DFT (r2SCAN) gives CaSrAgGa (space group F-43m) a resistivity at 300 K of 27.9 μΩ cm.